{"compound": "Pb substituting for Ba at the 180° domain wall on (100) in tetragonal BaTiO3", "system": "a, b lattice-matched to SrTiO3, defect charge 0 e, position (0, 0, 0) in fractions of the non-polar parent unit cell, 1 defect/65 Å² of domain wall, wall constrained to stay flat while moving", "method": "HSE06 on r²SCAN+rVV10 geometries", "remark": "not checked against measurements; may not be converged with the cell's length", "energy barrier for moving the defect-free domain wall over the same wall area [eV]": 0.435}
{"compound": "Mn-for-Ti substitution complexed with V_O at a tetragonal BaTiO3 180° DW (wall plane (100))", "system": "ab plane clamped to a SrTiO3 substrate, net defect charge 0, positions (0.5, 0.5, 0.5) and (0.5, 0.5, 0) in the non-polar parent unit cell, 65 Å² of wall per defect pair, wall kept flat as it moves", "method": "LDA on r²SCAN+rVV10 geometries", "remark": "not checked against measurements; may not be converged with the cell's length", "energy barrier for moving the defect-free domain wall over the same wall area [eV]": 0.378}
{"compound": "Sc_Zn at the 180° (21-30) domain wall in wurtzite ZnO", "system": "IDB* inversion domain boundary, kinks every 2½ unit cells, wall step by motion of these kinks, defect charge +1, 1 defect per 89 Å² of wall", "method": "r²SCAN on r²SCAN+rVV10 geometries", "remark": "not checked against measurements", "energy barrier for moving the defect-free domain wall over the same wall area [eV]": 0.486}